Formula; Space group; System; Theory; Remark; Result
monoclinic hafnia; -; Te_O defect, 4-coordinate O site, mean O–Hf bond length 2.20 Å, spin-only moments 0 μB (charge +6) and 1 μB (charge +5); HSE06; "it has rearranged away from the named sites; one charge is never the lowest (negative U); an unsure charge correction; such values missed their lab check"; "relaxation energy (charge +6, from the geometry of charge +5) 1.66 eV; relaxation energy (charge +5, from the geometry of charge +6) 2.29 eV"
β-Si3N4; P63/m; Nb on Si's site, net spin 1 μB at charge 0 and 2 μB at charge -1; DD-r2SCAN; such values missed their lab check; "relaxation energy (charge 0, from the geometry of charge -1) 0.85 eV; Huang Rhys factor (charge 0, from the geometry of charge -1) 18; effective phonon energy (charge 0, along the 0/-1 configuration coordinate) 39 meV; relaxation energy (charge -1, from the geometry of charge 0) 0.86 eV; Huang Rhys factor (charge -1, from the geometry of charge 0) 18; effective phonon energy (charge -1, along the 0/-1 configuration coordinate) 40 meV"